Calculations on Na2CdCl4 (Cmmm) with LDA yield a volume per atom of 22 Å³/atom.